Simulation summary

β-ZrF₄ (1̄11) surface, ligand transfer F* + Hacac → acac* + HF, which hands acac to a top Zr atom (originally bonded to 6 F), 1.80 nm² cell / r²SCAN+rVV10 / atomic charge of the reacting Zr atom at the transition state from Bader analysis 2.89 e / atomic charge of the reacting F atom at the transition state from Bader analysis -0.72 e / atomic charge of the reacting H atom at the transition state from Bader analysis 0.69 e
hydroxylated m-ZrO₂(1̄11) slab carrying 4.5 bridging OH per nm², reaction C3H9OSi* + H2O → C3H10OSi + OH* at a full inhibitor layer of (dimethylamino)trimethylsilane (bound by SiMe3(NMe2) + H* → SiC3H9* + C2H7N; 3.0 per nm²), 1.33 nm² cell / r²SCAN+rVV10 / atoms-in-molecules (AIM) charge of the reacting Zr atom at the transition state 2.68 e / atoms-in-molecules (AIM) charge of the reacting H atom at the transition state 0.62 e